r2SCAN+U gives Ca1 Ni1 O8 Pd3 (R-3m) a mean atomic volume of 13.4 Å³ per atom.